Simulation summary

BaCuPuTe4 (P2_1/m) was studied in r2SCAN+rVV10, where its barium 5p occupation number per atom equals 6.0, its barycentre of the filled part of the Ba 5p band referenced to the Fermi energy equals -13.37 eV, its copper 3d occupation number per atom equals 9.8, its barycentre of the filled part of the Cu 3d band referenced to the Fermi energy equals -2.59 eV, its plutonium 6d occupation number per atom equals 2.3 and its plutonium 5f occupation number per atom equals 5.3.
Within DFT-r2SCAN, (NH4)2NaAlF6 (Fm-3m) is found to have an aluminum 3p occupation number per atom of 0.5, a centroid of the occupied Al 3p PDOS (E_VBM = 0) of -2.55 eV, a nitrogen 2p occupation number per atom of 4.2, a centroid of the occupied N 2p PDOS (E_VBM = 0) of -5.58 eV, a hydrogen 1s occupation number per atom of 0.4 and a centroid of the occupied H 1s PDOS (E_VBM = 0) of -5.60 eV.
RuRh2Pt3 (P2_1/m) was studied in DFT-r2SCAN, where its ruthenium 4d occupation number per atom equals 7.1, its barycentre of the filled part of the Ru 4d band referenced to the Fermi energy equals -3.03 eV, its rhodium 4d occupation number per atom equals 8.2, its barycentre of the filled part of the Rh 4d band referenced to the Fermi energy equals -2.97 eV, its platinum 5d occupation number per atom equals 8.8 and its barycentre of the filled part of the Pt 5d band referenced to the Fermi energy equals -3.95 eV.
Within DFT-r2SCAN, SrRuRhP2 (I-4m2) is found to have a ruthenium 4d occupation number per atom of 7.5, a barycentre of the filled part of the Ru 4d band referenced to the Fermi energy of -3.32 eV, a rhodium 4d occupation number per atom of 8.3, a barycentre of the filled part of the Rh 4d band referenced to the Fermi energy of -3.84 eV, a phosphorus 3p occupation number per atom of 3.7 and a barycentre of the filled part of the P 3p band referenced to the Fermi energy of -4.67 eV.
HfPt6In (P4/mmm) was studied in DFT-r2SCAN, where its hafnium 5d occupation number per atom equals 2.9, its barycentre of the filled part of the Hf 5d band referenced to the Fermi energy equals -3.82 eV, its platinum 5d occupation number per atom equals 9.0, its barycentre of the filled part of the Pt 5d band referenced to the Fermi energy equals -3.40 eV, its indium 5s occupation number per atom equals 1.2 and its barycentre of the filled part of the In 5s band referenced to the Fermi energy equals -6.32 eV.
Within DFT-r2SCAN, YMg2CBi (P4/mmm) is found to have an yttrium 4d occupation number per atom of 2.2, a carbon 2p occupation number per atom of 4.1, a barycentre of the filled part of the C 2p band referenced to the Fermi energy of -2.18 eV, a bismuth 6s occupation number per atom of 1.7, a barycentre of the filled part of the Bi 6s band referenced to the Fermi energy of -11.32 eV and a bismuth 6p occupation number per atom of 4.3.
Within r2SCAN+rVV10, C24H32N10O10Zn (P-1) is found to have a zinc 3d occupation number per atom of 10, a centroid of the occupied Zn 3d PDOS (E_VBM = 0) of -4.72 eV, a carbon 2p occupation number per atom of 2.6, a centroid of the occupied C 2p PDOS (E_VBM = 0) of -5.51 eV, an oxygen 2p occupation number per atom of 4.9 and a centroid of the occupied O 2p PDOS (E_VBM = 0) of -4.06 eV.
Mg2RhCu3 (R-3m) was studied in DFT-r2SCAN, where its rhodium 4d occupation number per atom equals 8.8, its barycentre of the filled part of the Rh 4d band referenced to the Fermi energy equals -2.13 eV, its copper 3d occupation number per atom equals 9.8 and its barycentre of the filled part of the Cu 3d band referenced to the Fermi energy equals -2.97 eV.
Zr6NbRh5 (Immm) was studied in DFT-r2SCAN, where its zirconium 4d occupation number per atom equals 2.9, its barycentre of the filled part of the Zr 4d band referenced to the Fermi energy equals -2.68 eV, its niobium 4d occupation number per atom equals 4.6, its barycentre of the filled part of the Nb 4d band referenced to the Fermi energy equals -1.46 eV, its rhodium 4d occupation number per atom equals 8.3 and its barycentre of the filled part of the Rh 4d band referenced to the Fermi energy equals -3.21 eV.
Within r2SCAN+rVV10, C7H13N13O5 (P-1) is found to have a nitrogen 2p occupation number per atom of 3.3 and a centroid of the occupied N 2p PDOS (E_VBM = 0) of -4.78 eV.
Within r2SCAN+rVV10, BaCoSn (P4/nmm) is found to have a tin 5p occupation number per atom of 3.7 and a barycentre of the filled part of the Sn 5p band referenced to the Fermi energy of -2.11 eV.
Within DFT-r2SCAN, YZrTi (Pmmn) is found to have an yttrium 4d occupation number per atom of 2.2, a barycentre of the filled part of the Y 4d band referenced to the Fermi energy of -1.26 eV, a zirconium 4d occupation number per atom of 3.2, a barycentre of the filled part of the Zr 4d band referenced to the Fermi energy of -1.27 eV, a titanium 3d occupation number per atom of 2.8 and a barycentre of the filled part of the Ti 3d band referenced to the Fermi energy of -1.19 eV.